1. low-density amorphous InGaZnO4 (4.75 g/cm³), Ga atom (neighbours O at 1.84, 1.84 and 1.87 Å; H at 1.56 Å; nearest metal In at 2.99 Å; 1.56 Å from the defect) at interstitial H (charge -1; as H on metal; nearest metals Ga at 1.6 Å, Ga at 2.0 Å, Ga at 2.8 Å, Zn at 3.3 Å and In at 3.4 Å): r2SCAN (remark: such values missed their lab check; a learned potential made the glass; usually not the lowest form at this charge) quadrupole coupling C_Q of ⁷¹Ga 19.9 MHz, field-gradient asymmetry η 0.55